First-principles data

crystal & case & functional & remark & result \\
\hline
amorphous In-Zn oxide (In:Zn = 1:1) & In atom (neighbours O at 2.07, 2.10, 2.13, 2.18 and 2.29 Å; nearest metal In at 3.13 Å; 2.34 Å from the defect) at an O vacancy (charge +2; the missing O was bonded to 4 In; nearest metals In at 1.8 Å, In at 2.3 Å, In at 2.7 Å, In at 2.7 Å and In at 3.4 Å) & r²SCAN ΔSCF & not checked against measurements; a learned potential made the glass; the structure isn't a minimum in HSE06; includes a lasting rearrangement of the glass; without the cell's charged background, about 0.2 eV higher per unit of positive charge & core-level In 3d binding-energy shift (relative to its element's mean in the defect-free film) -0.01 eV \\
amorphous In-Ga-Zn oxide (In:Ga:Zn = 5:1:3) & In atom (with a share of the trapped electrons; neighbours O at 2.21, 2.21, 2.22, 2.22 and 2.27 Å; nearest metal In at 2.84 Å; 2.5 Å from the defect) at an O vacancy holding one H (charge -1; as H on metal; the missing O was bonded to 3 In and 1 Zn; nearest metals In at 1.9 Å, Zn at 2.3 Å, In at 2.3 Å, In at 2.5 Å and In at 3.7 Å) & LAK ΔSCF on r²SCAN geometries & not checked against measurements; a learned potential made the glass; it may ionize in a larger cell; metals trap two of the electrons, and in HSE06 such forms are almost never as stable as charge +1; without the cell's charged background, about 0.2 eV higher per unit of positive charge & core-level In 3d binding-energy shift (relative to its element's mean in the defect-free film) -0.48 eV \\
amorphous In-Zn oxide (In:Zn = 2:1) & In atom (with a share of the trapped electrons; neighbours O at 2.14, 2.14, 2.16 and 2.16 Å; nearest metal In at 2.80 Å; 3.5 Å from the defect) at interstitial H (charge -1; as a hydroxyl; nearest metals In at 2.5 Å, In at 2.8 Å, In at 2.8 Å, In at 3.1 Å and In at 3.4 Å) & HSE06 ΔSCF on r²SCAN geometries & not checked against measurements; a learned potential made the glass; metals trap two of the electrons, and in HSE06 such forms are almost never as stable as charge +1; includes a lasting rearrangement of the glass; without the cell's charged background, about 0.2 eV higher per unit of positive charge & core-level In 3d binding-energy shift (relative to its element's mean in the defect-free film) -0.50 eV \\
amorphous mixed oxide of indium, gallium and zinc in the atomic proportions 10:1:1 & In atom (with a share of the trapped electrons; neighbours O at 2.17, 2.19, 2.20 and 2.39 Å; nearest metal In at 2.97 Å; 1.95 Å from the defect) at an O vacancy holding one H (charge -1; as H on metal; the missing O was bonded to 3 In and 1 Zn; nearest metals In at 1.7 Å, In at 2.0 Å, In at 2.3 Å, In at 3.5 Å and In at 3.9 Å) & r²SCAN ΔSCF & not checked against measurements; a learned potential made the glass; it may ionize in a larger cell; metals trap two of the electrons, and in HSE06 such forms are almost never as stable as charge +1; without the cell's charged background, about 0.2 eV higher per unit of positive charge & core-level In 3d binding-energy shift (relative to its element's mean in the defect-free film) -0.66 eV \\
amorphous InGaZnO$_4$ quenched at 3 K/ps & In atom (with a share of the trapped electrons; neighbours O at 2.15, 2.21, 2.22, 2.28 and 2.59 Å; nearest metal In at 2.96 Å; 1.9 Å from the defect) at an O vacancy (charge 0; the missing O was bonded to 2 In and 1 Zn; nearest metals In at 1.8 Å, In at 1.9 Å, Zn at 2.0 Å, Ga at 3.0 Å and Zn at 3.4 Å) & HSE06 ΔSCF on r²SCAN geometries & not checked against measurements; a learned potential made the glass & core-level In 3d binding-energy shift (relative to its element's mean in the defect-free film) -0.16 eV \\
amorphous In-Ga oxide (In:Ga = 1:1) & In atom (with a share of the trapped electrons; neighbours O at 2.10, 2.16, 2.21 and 2.26 Å; nearest metal Ga at 2.53 Å; 4.94 Å from the defect) at interstitial H (charge -1; as a hydroxyl; nearest metals Ga at 2.6 Å, In at 2.6 Å, In at 2.6 Å, In at 2.7 Å and In at 3.2 Å) & LAK ΔSCF on r²SCAN geometries & not checked against measurements; a learned potential made the glass; it may ionize in a larger cell; metals trap two of the electrons, and in HSE06 such forms are almost never as stable as charge +1; without the cell's charged background, about 0.2 eV higher per unit of positive charge & core-level In 3d binding-energy shift (relative to its element's mean in the defect-free film) -0.69 eV \\
amorphous ternary oxide containing indium and zinc in a mole ratio of 1 to 2 & In atom (neighbours O at 2.03, 2.08, 2.13 and 2.14 Å; nearest metal Zn at 2.94 Å; 2.15 Å from the defect) at an O vacancy (charge +2; the missing O was bonded to 4 In; nearest metals In at 2.1 Å, In at 2.2 Å, In at 2.4 Å, In at 2.8 Å and Zn at 3.0 Å) & LAK ΔSCF on r²SCAN geometries & not checked against measurements; a learned potential made the glass; includes a lasting rearrangement of the glass; without the cell's charged background, about 0.2 eV higher per unit of positive charge & core-level In 3d binding-energy shift (relative to its element's mean in the defect-free film) 0.54 eV \\
amorphous mixed oxide of indium, gallium and zinc in the atomic proportions 3:1:1 & In atom (neighbours O at 2.10, 2.13, 2.15, 2.17 and 2.44 Å; nearest metal Zn at 2.90 Å; 2.28 Å from the defect) at an O vacancy (charge +2; the missing O was bonded to 4 In; nearest metals In at 2.3 Å, In at 2.4 Å, In at 2.5 Å, In at 2.6 Å and In at 3.6 Å) & r²SCAN ΔSCF & not checked against measurements; a learned potential made the glass; without the cell's charged background, about 0.2 eV higher per unit of positive charge & core-level In 3d binding-energy shift (relative to its element's mean in the defect-free film) 0.79 eV \\
amorphous In-Ga-Zn oxide (In:Ga:Zn = 5:1:6) & In atom (with a share of the trapped electrons; neighbours O at 2.09, 2.17, 2.19 and 2.38 Å; nearest metal In at 2.78 Å; 2.77 Å from the defect) at interstitial H (charge -1; as a hydroxyl; nearest metals Zn at 2.4 Å, In at 2.6 Å, In at 2.8 Å, In at 2.9 Å and In at 3.1 Å) & HSE06 ΔSCF on r²SCAN geometries & not checked against measurements; a learned potential made the glass; metals trap two of the electrons, and in HSE06 such forms are almost never as stable as charge +1; includes a lasting rearrangement of the glass; without the cell's charged background, about 0.2 eV higher per unit of positive charge & core-level In 3d binding-energy shift (relative to its element's mean in the defect-free film) -0.14 eV \\
amorphous mixed oxide of indium, gallium and zinc in the atomic proportions 3:1:2 & In atom (neighbours O at 2.04, 2.05, 2.10, 2.21 and 2.30 Å; nearest metal In at 3.06 Å; 2.0 Å from the defect) at an O vacancy (charge +2; the missing O was bonded to 4 In; nearest metals In at 2.0 Å, In at 2.3 Å, In at 2.4 Å, In at 2.4 Å and Ga at 3.3 Å) & HSE06 ΔSCF on r²SCAN geometries & not checked against measurements; a learned potential made the glass; includes a lasting rearrangement of the glass; without the cell's charged background, about 0.2 eV higher per unit of positive charge & core-level In 3d binding-energy shift (relative to its element's mean in the defect-free film) 0.42 eV \\
In$_2$O$_3$ in the amorphous state & In atom (with a share of the trapped electrons; neighbours O at 2.10, 2.16 and 2.19 Å; nearest metal In at 2.85 Å; 3.41 Å from the defect) at interstitial H (charge -1; as a hydroxyl; nearest metals In at 2.7 Å, In at 2.8 Å, In at 2.9 Å, In at 3.0 Å and In at 3.1 Å) & r²SCAN ΔSCF & not checked against measurements; a learned potential made the glass; it may ionize in a larger cell; metals trap two of the electrons, and in HSE06 such forms are almost never as stable as charge +1; without the cell's charged background, about 0.2 eV higher per unit of positive charge & core-level In 3d binding-energy shift (relative to its element's mean in the defect-free film) -0.18 eV \\
amorphous In-Ga-Zn oxide (In:Ga:Zn = 2:2:1) & In atom (with a share of the trapped electrons; neighbours O at 2.19, 2.28, 2.39 and 2.47 Å; nearest metal In at 2.80 Å; 2.52 Å from the defect) at interstitial H (charge -1; as a hydroxyl; nearest metals Zn at 2.2 Å, In at 2.5 Å, In at 2.6 Å, Ga at 2.7 Å and Zn at 2.7 Å) & HSE06 ΔSCF on r²SCAN geometries & not checked against measurements; a learned potential made the glass; metals trap two of the electrons, and in HSE06 such forms are almost never as stable as charge +1; includes a lasting rearrangement of the glass; without the cell's charged background, about 0.2 eV higher per unit of positive charge & core-level In 3d binding-energy shift (relative to its element's mean in the defect-free film) 0.00 eV \\
amorphous mixed oxide of indium, gallium and zinc in the atomic proportions 1:3:2 & In atom (neighbours O at 2.11, 2.14, 2.14, 2.16 and 2.35 Å; nearest metal Ga at 2.97 Å; 2.27 Å from the defect) at an O vacancy (charge +2; the missing O was bonded to 1 In, 1 Ga and 1 Zn; nearest metals Zn at 1.7 Å, Ga at 2.0 Å, In at 2.3 Å, Ga at 2.6 Å and Ga at 2.8 Å) & LAK ΔSCF on r²SCAN geometries & not checked against measurements; a learned potential made the glass; without the cell's charged background, about 0.2 eV higher per unit of positive charge & core-level In 3d binding-energy shift (relative to its element's mean in the defect-free film) 0.86 eV \\
amorphous mixed oxide of indium, gallium and zinc in the atomic proportions 4:1:1 & In atom (neighbours O at 2.10, 2.14, 2.18, 2.21 and 2.23 Å; H at 2.05 Å; nearest metal In at 3.21 Å; 2.05 Å from the defect) at an O vacancy holding two H (charge +2; as one H on metal and a hydroxyl; the missing O was bonded to 3 In and 1 Ga; nearest metals In at 2.2 Å, In at 2.2 Å, In at 2.3 Å, Ga at 2.4 Å and In at 3.1 Å) & r²SCAN ΔSCF & not checked against measurements; a learned potential made the glass; without the cell's charged background, about 0.2 eV higher per unit of positive charge & core-level In 3d binding-energy shift (relative to its element's mean in the defect-free film) -0.02 eV \\
amorphous ternary oxide containing indium and gallium in a mole ratio of 2 to 1 & In atom (with a share of the trapped electrons; neighbours O at 2.09, 2.14, 2.17 and 2.37 Å; nearest metal Ga at 2.91 Å; 1.74 Å from the defect) at an O vacancy (charge 0; the missing O was bonded to 1 In and 2 Ga; nearest metals In at 1.7 Å, Ga at 1.8 Å, Ga at 2.5 Å, Ga at 3.3 Å and In at 3.4 Å) & r²SCAN ΔSCF & not checked against measurements; a learned potential made the glass; includes a lasting rearrangement of the glass & core-level In 3d binding-energy shift (relative to its element's mean in the defect-free film) -0.21 eV \\
CuAu-I ordered InGaAs$_2$ & S$_\text{As}$ defect, In and Ga in alternate (001) planes (the real alloy is mostly random), charge +1, atom: In with 3 As at 2.61 to 2.62 Å and 1 S at 2.66 Å, 2.7 Å from the defect & PBEsol ΔSCF on r²SCAN geometries & such values missed their lab check, which had only other elements; one k-point can split like atoms by about 0.3 eV & core-level In 3d binding-energy shift (relative to the perfect crystal) 0.50 eV \\